Simulation summary

optB88-vdW//rev-vdW-DF2 predicts that the reaction Mo(cyclo[C(CHCH3)CHCHCHCH])(EtCp)* → Mo(EtCp)* + cyclo[C(CHCH3)CHCHCHCH]* on Mo(110) (remark: the same calculation in rev-vdW-DF2 missed its lab check) has an activation energy from the adsorbed reactant of 0.51 eV. optB88-vdW//rev-vdW-DF2 gives the surface reaction BHF_ads → BF_ads + H_ads on single-crystal Ir(111) (remark: the same calculation in rev-vdW-DF2 missed its lab check; the saddle is mainly another motion than the bond's breaking) an activation energy from the adsorbed reactant of 0.08 eV. optB88-vdW//rev-vdW-DF2 gives the reaction CH2CCH2* → CH2CCH* + H* on Ru(10-11) (remark: the same calculation in rev-vdW-DF2 missed its lab check) an activation energy from the adsorbed reactant of 0.17 eV and an apparent activation energy relative to the gas-phase reactant of -2.52 eV. optB88-vdW//rev-vdW-DF2 gives the reaction Rh(acac)(CO)2* → Rh(acac)(CO)* + CO* on Rh(111) precovered with 3.8 NH per nm² (1.57 nm² cell, acac: acetylacetonate) (remark: the same calculation in rev-vdW-DF2 missed its lab check on clean surfaces' barriers) an activation energy from the adsorbed reactant of 0.40 eV, an apparent activation energy relative to the gas-phase reactant of -2.51 eV and a ΔΔE_TS (covered − clean, each vs. gas phase) of 0.51 eV. r2SCAN+rVV10//rev-vdW-DF2 gives the reaction TaH3Cp2* → TaH2Cp2* + H* on Si-terminated TaSi2(10-12) (remark: the same calculation in rev-vdW-DF2 missed its lab check; it probably has a faster way to split) an activation energy from the adsorbed reactant of 0.24 eV and an apparent activation energy relative to the gas-phase reactant of -1.30 eV. rev-vdW-DF2 predicts that the reaction Ta(HCl)(NH2)* → Ta(NH2)* + HCl* on N-terminated ε-TaN(10-11) (remark: this method missed its lab check; freeing the products takes more than this barrier; the barrier may be far too high, as the path may not begin at the reactant's lowest pose; a reactant or product has no intact minimum; further bonds break past the saddle) has an activation energy from the adsorbed reactant of 0.33 eV. rev-vdW-DF2 gives the reaction cyclo[CH(O)CH2CHCHCHCH2CH2CH]* → cyclo[CH2CH2CHCHCH2CHCHCH]* + O* on Cu(111) (remark: this method missed its lab check) an activation energy from the adsorbed reactant of 0.84 eV. optB88-vdW//rev-vdW-DF2 gives the reaction cyclo[CCHCHCHCH]* → CHCHCHCHC* on Si-terminated ZrSi2(021) (axes c < a < b) (remark: the same calculation in rev-vdW-DF2 missed its lab check) an activation energy from the adsorbed reactant of 0.98 eV. RPBE//rev-vdW-DF2 gives the reaction AlH(N(CH3)2)2* → Al(N(CH3)2)2* + H* on Al-terminated RuAl(100) an activation energy from the adsorbed reactant of 1.15 eV and an apparent activation energy relative to the gas-phase reactant of -0.80 eV. RPBE//rev-vdW-DF2 predicts that the reaction cyclo[CH(Si)CHCHCHCH]* → (Cp)* + Si* on Ni-terminated δ-Ni2Si(100) (axes b < a < c) has an activation energy from the adsorbed reactant of 0.62 eV. optB88-vdW//rev-vdW-DF2 gives AlH(CH3)2Br(ads) → AlH(CH3)2(ads) + Br(ads) on Al-terminated Al3Ti(110) (remark: the same calculation in rev-vdW-DF2 missed its lab check) an activation energy from the adsorbed reactant of 0.22 eV. r2SCAN+rVV10//rev-vdW-DF2 predicts that the reaction CH2NH* → CH2N* + H* on Si-terminated NbSi2(10-12) (remark: the same calculation in rev-vdW-DF2 missed its lab check; the surface itself rearranges) has an activation energy from the adsorbed reactant of 0.98 eV and an apparent activation energy relative to the gas-phase reactant of -1.11 eV. RPBE//rev-vdW-DF2 predicts that the decomposition step of surface-bound cyclic CCHCHCHCH to cyclic CCCHCHCH plus adsorbed H on Al/Ni-terminated NiAl(110) has an activation energy from the adsorbed reactant of 0.66 eV. RPBE//rev-vdW-DF2 predicts that the decomposition of surface-bound SiH2CH3 to surface-bound CH3 and SiH2 on silicon-terminated C54-TiSi2(111) has an activation energy from the adsorbed reactant of 0.85 eV. optB88-vdW//rev-vdW-DF2 predicts that the reaction MoO2(NH3)* → MoO2(NH2)* + H* on Mo/N-terminated β-Mo2N(001) (remark: the same calculation in rev-vdW-DF2 missed its lab check) has an activation energy from the adsorbed reactant of 1.31 eV. optB88-vdW//rev-vdW-DF2 gives the reaction BC* → B* + C* on Si-terminated MnP-type RhSi(011) (axes b < a < c) (remark: the same calculation in rev-vdW-DF2 missed its lab check; only an estimate, as no saddle converged) an activation energy from the adsorbed reactant of 1.95 eV.